Computed values

r²SCAN-D4//ωB97X-D3(BJ) gives OAc⁻ formation from gaseous La(OAc)3 by electron-induced ion-pair dissociation, leaving La(OAc)2⁺ (remark: not checked against measurements) a thermochemical onset at 0 K of 7.57 eV.

B2GP-PLYP-D3(BJ)//ωB97X-D3(BJ) gives the gas-phase dissociative ionization e⁻ + Sc(OH)(OEt)2 → Sc(OH)(OEt) + OEt⁺ (rearranged) + 2 e⁻ (remark: not checked against measurements) a thermochemical onset at 0 K of 11.23 eV.

CCSD(T)//ωB97X-D3(BJ) predicts that the gas-phase dissociative electron attachment e⁻ + Sc(vinyl)3 → Sc(vinyl)2⁻ (rearranged) + C2H3 (remark: not checked against measurements; spin-contaminated) has a thermochemical onset at 0 K of 3.14 eV.

PBE0-D3(BJ)//ωB97X-D3(BJ) gives the gas-phase dissociative electron attachment e⁻ + CrO2(OEt)2 → CrO2(OEt)⁻ + OEt (remark: not checked against measurements; the double hybrid and the other functionals disagree; a structure keeps a stray imaginary mode) a thermochemical onset at 0 K of 0.27 eV.

ωB97M-V//ωB97X-D3(BJ) predicts that the gas-phase ion-pair formation e⁻ + CoCp(CO)(thf) → CoCp(CO)⁻ + THF⁺ + e⁻ (thf: tetrahydrofuran) (remark: not checked against measurements; a ground state's spin is unsure; spin-contaminated) has a thermochemical onset at 0 K of 8.89 eV.

ωB97M-V//ωB97X-D3(BJ) predicts that the gas-phase channel e⁻ + ZrCl3[N(SiMe3)2] → ZrCl3⁺ + N(SiMe3)2 + 2 e⁻ (hmds: bis(trimethylsilyl)amido) (remark: not checked against measurements) has a thermochemical onset at 0 K of 12.52 eV.

ωB97M-V//ωB97X-D3(BJ) predicts that the gas-phase reaction Sc(iPr)Cl2 + e⁻ → ScCl2⁺ + iPr• + 2 e⁻ (remark: not checked against measurements) has a thermochemical onset at 0 K of 9.82 eV.

PBE0-D3(BJ)//ωB97X-D3(BJ) gives the gas-phase ion-pair formation e⁻ + Sn(NMe2)3 → Sn(NMe2)2⁻ + NMe2⁺ (rearranged) + e⁻ (remark: not checked against measurements) a thermochemical onset at 0 K of 6.19 eV.

PBE0-D3(BJ)//ωB97X-D3(BJ) predicts that the gas-phase dissociative ionization e⁻ + AsCl2(OiPr) → AsCl2 + OiPr⁺ (rearranged) + 2 e⁻ (remark: not checked against measurements) has a thermochemical onset at 0 K of 8.75 eV.

ωB97M-V//ωB97X-D3(BJ) predicts that the gas-phase dissociative ionization e⁻ + CoCp(vtms) → Co(vtms)⁺ (rearranged) + Cp + 2 e⁻ (vtms: vinyltrimethylsilane) (remark: not checked against measurements) has a thermochemical onset at 0 K of 9.46 eV.

CCSD(T)//ωB97X-D3(BJ) gives the gas-phase dissociative electron attachment e⁻ + 1,2,4,5-C6H2F4 → C6HF4⁻ (SMILES Fc1[c]c(F)c(F)cc1F) + H (parent molecule: 1,2,4,5-tetrafluorobenzene) (remark: not checked against measurements) a thermochemical onset at 0 K of 2.05 eV.

r²SCAN-D4//ωB97X-D3(BJ) gives the gas-phase ion-pair formation e⁻ + Co(CO)(NO)(py) → Co(CO)(py)⁺ + NO⁻ + e⁻ (py: pyridine) (remark: not checked against measurements) a thermochemical onset at 0 K of 7.86 eV.

PBE0-D3(BJ)//ωB97X-D3(BJ) predicts that the gas-phase dissociative electron attachment e⁻ + Hf(NMe2)3(SMe) → Hf(NMe2)2(SMe)⁻ + NMe2 (remark: not checked against measurements) has a thermochemical onset at 0 K of 3.85 eV.

CCSD(T)//ωB97X-D3(BJ) predicts that the gas-phase dissociative electron attachment e⁻ + Hf(OMe)4 → Hf(OMe)3 + OCH3⁻ (remark: not checked against measurements) has a thermochemical onset at 0 K of 3.62 eV.

PBE0-D3(BJ)//ωB97X-D3(BJ) gives the gas-phase dissociative ionization e⁻ + BCl(NMe2) → BCl + NMe2⁺ (rearranged) + 2 e⁻ (remark: not checked against measurements) a thermochemical onset at 0 K of 9.78 eV.

PBE0-D3(BJ)//ωB97X-D3(BJ) gives the gas-phase dissociative electron attachment e⁻ + PtF(acac) → PtF + acac⁻ (acac: acetylacetonato) (remark: not checked against measurements) a thermochemical onset at 0 K of 1.14 eV.